Calculated properties

Ni(111) with 4.8 Cl per nm² on its terrace, etch step *NiCl + *Cl → NiCl2(g) (the Ni is an adatom, and takes Cl from the terrace), 0.83 nm² cell / transition-state theory on r2SCAN+rVV10 (remark: not checked against measurements; another form of the site takes a further ligand with no barrier; the products lie above the transition state; the saddle may be that of another motion) / log10 of the rate constant of crossing the barrier in s⁻¹ (25 °C) 10.4 / log10 of the rate constant of crossing the barrier in s⁻¹ (250 °C) 11.4 / log10 of the rate constant of crossing the barrier in s⁻¹ (600 °C) 11.8